Calculated properties

ωB97X-D3(BJ) run on gas-phase protolysis MoCp2Cl2 + HI → MoCpCl2I + CpH finished: triplet-path TS entropy, step 1 of 2, at 298 K and 1 bar with respect to infinitely separated reactants = -132.1 J/(mol K), zero-point vibrational energy contribution to the TS enthalpy for step 1 of 2 relative to the separated reactants, triplet path = -5.6 kJ/mol
RPBE//rev-vdW-DF2 run on reaction AlH(CH₃)₂Cl* + RuCl(CO)₃* → Al(CH₃)₂Cl* + RuHCl(CO)₃* on the Al/Ru-terminated RuAl(110) surface (remark: this method puts whole depositions too far uphill) finished: reaction energy E_rxn, non-interacting separate adsorbates = -0.06 eV
r2SCAN meta-GGA run on GaAs (F-43m) with Hg on 1.56% of the Ga sites (3.4×10²⁰ cm⁻³), periodic array of neutral dopants, at the undoped r2SCAN lattice, no spin-orbit coupling (remark: not checked against measurements) finished: energy difference between the valence band edge and the Fermi level (E_v − E_F) = 0.133 eV, E_C − E_F = 0.976 eV
a mean-field microkinetic model on rev-vdW-DF2 (worse than guessing on published processes) run on thermal ALD of Ni2Si on Ni-terminated δ-Ni2Si(100) (axes b < a < c) from Ni(dmap)2, then SiH3CH3, doses: 10 Pa for 2 s then 100 Pa for 10 s, with 5 s purges, dmap: 1-dimethylamino-2-propoxide (remark: this model missed its lab check; growth from the precursor alone may be false; the model has no sink for the precursor's carbon, so any that stays limits growth; saturation is unsure, as dense layers rebuild the surface; no growth of Ni2Si, with solid C favoured; that may be false, as this functional puts deposition too far uphill; not yet steady) finished: net growth per cycle (GPC) of Ni at 400 °C = 0.012 atoms/nm², net growth per cycle (GPC) of Si at 400 °C = 0.023 atoms/nm²
RPBE on r²SCAN geometries run on HfC in Fm3̄m, cubic, vacancy-mediated migration of tin, C-site species + V_C pair, chemical-potential range cut off by elemental precipitation or spontaneous vacancies, stability against other compounds not imposed (remark: the same calculation in r2SCAN missed its lab check; diffusion in real samples may be far faster) finished: Hf-rich activation energy for diffusion via equilibrium vacancies = 3.14 eV, C-rich activation energy for diffusion via equilibrium vacancies = 4.26 eV
r²SCAN molecular dynamics run on m-HfO₂(1̄11) bearing 2.3 nm⁻² terminal and 2.3 nm⁻² bridging OH, then with Br substituted for OH at 3.1 nm⁻², recoil ejection of Br from the surface, single trajectory, Br bonded to 2 Hf atoms of the slab and 0.29 Å lower than the highest atom, given 6.028 eV of kinetic energy along the outward normal, 1.31 nm² supercell, T = 0 K finished: backward pull on the Br atom 14.8 fs into the trajectory = 1.98 eV/Å, backward pull on the Br atom 28.3 fs into the trajectory = 2.00 eV/Å, backward pull on the Br atom 44.8 fs into the trajectory = 1.64 eV/Å, backward pull on the Br atom 62.8 fs into the trajectory = 1.27 eV/Å, backward pull on the Br atom 83.8 fs into the trajectory = 0.94 eV/Å, backward pull on the Br atom 106.3 fs into the trajectory = 0.68 eV/Å
HSE06 hybrid DFT run on model 4 of SiO₂ on polar 4H-SiC surfaces, added N atom (bonded to 2 H at 1.01 Å and 1 C at 1.30 Å; 0.5 Å into the amorphous SiO2 from the interface at the Si face (0001) of 4H-SiC) at a regular C-C bond with added NH (charge +1; spin moment 1 μB; 0.1 Å into the 4H-SiC from the interface at the Si face (0001) of 4H-SiC) in a stack (remark: one small model of the interface; a bond of the stack has broken; the named bond stays whole, and another breaks) finished: ground-state IAO charge of N = -0.40 e
RPBE run on bcc Fe in Im3̄m, cubic, cadmium at a substitutional site (remark: this method missed its lab check) finished: change in defect formation energy at -1.5% volumetric strain under hydrostatic deformation = 190 meV, change in defect formation energy at +1.5% volumetric strain under hydrostatic deformation = -195 meV, ΔE_f at -2% biaxial strain in the (110) plane = 302 meV, ΔE_f at +2% biaxial strain in the (110) plane = -288 meV, formation energy change ΔE_form (uniaxial stress ∥ [100], -1% strain) = 37 meV, formation energy change ΔE_form (uniaxial stress ∥ [100], +1% strain) = -40 meV
r²SCAN+rVV10 run on Si(110) surface with each topmost Si atom bonded to one H atom, etch step (*Si)Si(OH)3 + H2O(g) + NH3(g) → *SiH + NH3(g) + Si(OH)4(g) (H2O breaking the last Si-Si back bond, with NH3 as the proton's relay; once the site has reacted with 2 H2O), cell area 1.25 nm² (remark: not checked against measurements; may include the relief of strain in an etched pit) finished: reaction energy from separated reactants to separated products = -2.49 eV, reaction energy before product desorption (relative to isolated reactants) = -3.30 eV, E_des (both gaseous products together) = 0.81 eV
r²SCAN-D4/SMD//B3LYP-D4 with no outer waters run on aqueous conversion of [Fe(C6H5O2)(H2O)4]⁺ (octahedral, quintet, ligand bound by 1 phenolic O and 1 phenolic OH, protonated at coordinated phenolic O) to [Fe(C6H5O2)(H2O)5]⁺ (octahedral, quintet, ligand bound by 1 phenolic O, protonated at phenolic O), balanced by liquid water; ligand, in any protonation state: catecholate (remark: not checked against measurements) finished: standard Gibbs energy change (ΔG°, 25 °C) = 5.8 kJ/mol
HSE06 ΔSCF on r²SCAN geometries run on amorphous In-Ga-Zn oxide (In:Ga:Zn = 1:3:6), O atom (neighbours Ga at 1.78 Å (which has 4 O), Zn at 1.96 Å (3 O), In at 2.12 Å (5 O); 2.52 Å from the defect) at an O vacancy with one H 2.4 Å away (charge -1; as H on metal; the missing O was bonded to 2 In, 1 Ga and 1 Zn; the metals nearest to the vacant site are In at 1.7 Å, Ga at 1.9 Å, Zn at 2.3 Å, In at 2.6 Å and Zn at 3.4 Å) (remark: not checked against measurements; a learned potential made the glass; it may ionize in a larger cell; metals trap two of the electrons, and in HSE06 such forms are almost never as stable as charge +1; without the cell's charged background, about 0.2 eV higher per unit of positive charge) finished: ΔE_B(O 1s) with respect to the pristine-film O average = -0.28 eV
PBEsol on HSE06 geometries run on Al₂O₃ on SiO₂ (both amorphous), interstitial H (charge -1; 2.2 Å into the amorphous Al2O3 from the interface; nearest its centre are H at 0.0 Å, Al at 1.7 Å and Al at 1.9 Å) in a stack (remark: atoms' shifts narrowly missed their lab check; one small model of the interface; includes a wider rearrangement of the stack) finished: defect-induced initial-state O 1s core-level shift for one atom 2.3 Å from the defect center = 0.35 eV
r²SCAN+rVV10 run on (001)-oriented polar orthorhombic Hf₀.₅Zr₀.₅O₂ (space group Pca2_1) between short-circuited (110)-oriented tungsten electrodes, 8 cation planes, ordered alloy, bcc W in-plane strained to the film, abrupt interfaces and one domain, polarization from a cubic fluorite reference pointing toward the top interface, single H atom inserted between cation planes 6 and 7 from the bottom, one per 79 Å², neutral (remark: not checked against measurements) finished: ΔE_f(added H), H₂ reference at 0 K, uncorrected = 0.90 eV, defect-induced Bader electron gain of the bottom electrode's own atoms = 0.07, number of electrons donated by the defect to the top electrode's own atoms (Bader analysis) = 0.13, Bader charge of the added H = 0.59 e
HSE06 hybrid DFT run on cubic In₂O₃, substitutional zinc on the indium site neighboring substitutional magnesium on the indium site, charge -1, spin 1/2, on the In site with 6 O at a mean 2.18 Å and the In site with 6 O at a mean 2.19 Å, about C1 symmetry, nucleus: O with 1 Zn at 2.10 Å, 1 Mg at 2.12 Å and 2 In at 2.14 to 2.20 Å, 2.87 Å from the atom with the most spin (remark: this charge is never the stable one) finished: isotropic hyperfine interaction with the oxygen-17 nucleus = -6.66 MHz, ¹⁷O dipolar hyperfine coupling T (A∥ = a_iso + 2T) = -6.71 MHz, quadrupolar coupling constant χ of oxygen-17 = -2.53 MHz, asymmetry parameter of the electric-field-gradient (EFG) tensor = 0.65, Voronoi spin population of the atom = 0.038 electrons, N_s↑ − N_s↓ in the atom's PAW sphere = 0.001 electrons
HSE06 hybrid DFT run on GaAs, arsenic vacancy defect neighboring substitutional selenium on the arsenic site, total spin moment of 0 μB in the +2 charge state and 1 μB in the +1 charge state (remark: one charge is never the lowest (negative U); the pair isn't bound at some charges) finished: trap level E_t − E_v (+2/+1) = 0.59 eV, trap depth E_c − E_t (+2/+1) = 0.76 eV
ωB97M-V//ωB97X-D3(BJ) run on the gas-phase abstraction Zn(C2H5)2 + O → Zn(CH3CH)(C2H5) + OH finished: heat of reaction ΔH at 298 K = -33.5 kJ/mol, Gibbs free energy of reaction at 100 °C and 1 bar = -48.3 kJ/mol, Gibbs free energy of reaction at 200 °C and 1 bar = -52.3 kJ/mol, Gibbs free energy of reaction at 300 °C and 1 bar = -56.3 kJ/mol, Gibbs free energy of reaction at 400 °C and 1 bar = -60.4 kJ/mol